DFT results

r²SCAN+U run on NaCaPuF₆ (space group P3, No. 143) finished: magnetic moment = 0.0 μB/atom
r²SCAN+rVV10 run on Y₈AsP₃Te₃ (space group R-3m, No. 166) finished: E_form = -1.7 eV atom⁻¹
r²SCAN run on Ni₂PtGe (space group P4/mmm, No. 123) finished: n(Ge 4p) per atom summed over filled states = 2.9, centre of gravity of the occupied Ge 4p states with respect to the Fermi energy = -5.25 eV
r²SCAN + spin-orbit coupling run on Rb2KAuO2 (space group Pnnm) finished: hole-band spin splitting = 0.00 meV, VB spin-splitting coefficient α = 0.00 eV Å, spin splitting of the conduction band = 0.00 meV, SOC-induced spin-splitting parameter α (conduction band) = 0.00 eV Å
r²SCAN+rVV10 run on La₆InTe₅ (space group C2/m, No. 12) finished: shortest La–In distance = 3.19 Å, shortest La–Te distance = 3.24 Å
r²SCAN+rVV10 run on CaAgScTe3 (space group C2/m) finished: elastic constant C11 = 80.2 GPa, elastic constant C12 = 27.9 GPa, elastic constant C13 = 37.7 GPa, elastic constant C22 = 88.1 GPa, elastic constant C23 = 34.6 GPa, elastic constant C33 = 72.9 GPa
r²SCAN+rVV10 run on Na2CeSb2Se6 (space group C2/m) finished: elastic constant C46 = 4.8 GPa
r²SCAN run on La₂PdZn₃ (space group Pmm2, No. 25) finished: unscreened Drude plasma energy = 3.64 eV, lowest bare plasma energy over all polarisations = 3.04 eV, energy of the lowest-lying plasmon = 11.82 eV, −Re(ε)/Im(ε) at a wavelength of 633 nm = 0.86, αs (opaque sample) = 33 %, VLT (10 nm film) = 36 %